Crystal & Symmetry & Case & Method & Remark & Result \\
\hline
NaCl-type HfC & - & crystal structure from r2SCAN & HSE06 + Boltzmann transport with a constant relaxation time & the same calculation in r2SCAN missed its lab check on Hall coefficients for a constant mean free path; the mean Hall coefficient's sign depends on the scattering that is assumed & ordinary Hall coefficient R$_{0}$ in the weak-field limit at 295 K (negative for electron-like carriers) -3.10 ×10⁻¹⁰ m³/C \\
InGaZnO$_{4}$ & #10 & gallium monovacancy paired with an oxygen monovacancy, Ga and Zn ordered in rows, charge 0, spin 1/2, on the O site with 2 Ga and 2 Zn at a mean 1.99 Å, about C1 symmetry, nucleus: O with 3 In at 2.10 to 2.11 Å, 3.1 Å from the atom with the most spin & DFT-HSE06 & - & ¹⁷O A-tensor eigenvalue of smallest magnitude -1.11 MHz; intermediate-magnitude principal value of the ¹⁷O hyperfine tensor -1.32 MHz; ¹⁷O principal hyperfine coupling constant (largest in magnitude) -15.0 MHz; core contribution to the ¹⁷O Fermi contact term 3.72 MHz \\
Σ3 (11-1)/(-1-15)[1-10] asymmetric tilt grain boundary in rock-salt ZrN & - & - & DFT-r2SCAN & not checked against measurements; a lower structure may exist & E$_{GB}$ 2.075 J/m²; excess volume divided by interface area, δV 0.74 Å \\
dissociative electron capture by gaseous MoSF$_{3}$ to give MoSF$_{2}$⁻ and atomic fluorine & - & - & PBE0-D3(BJ)//ωB97X-D3(BJ) & not checked against measurements & thermochemical reaction threshold ΔE(0 K) 2.38 eV \\
O interstitial near the amorphous SiO$_{2}$/amorphous InGaZnO$_{4}$ interface & - & 3.2 Å into the amorphous InGaZnO4 from interface 2, bonded to 2 In + 1 O at charge +1, bonded to 3 In + 1 Zn at charge -2 & TASK & one site in one model; a metastable level in HSE06; the glass itself may hold the carrier; the same calculation in HSE06 missed its lab check & E$_{t}$ − E$_{v}$ (-1/-2), a-InGaZnO$_{4}$ 0.64 eV \\
NP-LaPdSn & - & crystal structure from r2SCAN, cell edges b, a, c in order of increasing length & HSE06 + Boltzmann transport with a constant relaxation time & the same calculation in r2SCAN missed its lab check on Hall coefficients for a constant mean free path & ordinary low-field Hall coefficient R$_{H}$ for B ∥ a at 295 K (negative for electrons) 5.45 ×10⁻¹⁰ m³/C; ordinary R$_{H}$ at 295 K (H ∥ b, low-field limit, negative if electron-like) 0.009 ×10⁻¹⁰ m³/C; low-field ordinary Hall coeff. (295 K, B ∥ c, n-type negative) 7.22 ×10⁻¹⁰ m³/C; ordinary Hall effect (OHE) coefficient averaged over orientations at 295 K (weak field, negative for electrons) 4.22 ×10⁻¹⁰ m³/C \\
β-Si$_{3}$N$_{4}$ & - & aluminum at the silicon position paired with the oxygen interstitial, ground-state configuration in each charge state & DD-r2SCAN & the supercell may bias an open shell's anisotropy; not checked against measurements & algebraically smallest eigenvalue of P$_{ij}$, the elastic dipole tensor, in the +1 charge state with E$_{F}$ at the valence-band edge (positive if the crystal expands) 9.3 eV; second-largest principal value of the elastic dipole tensor P$_{ij}$ at q = +1 with the Fermi level at the valence band edge (positive sign for expansion) 13.4 eV; most positive principal value of the elastic dipole tensor for charge state +1, Fermi level pinned at the VBM (positive for an expansive defect) 14.5 eV \\
amorphous oxide with a metal composition of In:Ga:Zn = 2:1:2 & - & O atom (bonded to 2 In and 1 Zn; 2.40 Å from the defect) at an O vacancy (charge +2; the missing O was bonded to 2 In, 1 Ga and 1 Zn; nearest metals Zn at 1.9 Å, Ga at 2.0 Å, In at 2.4 Å, In at 2.6 Å and Ga at 3.3 Å) & LAK on r2SCAN geometries & such values missed their lab check; a learned potential made the glass & nuclear quadrupole coupling constant C_Q of ¹⁷O -4.92 MHz \\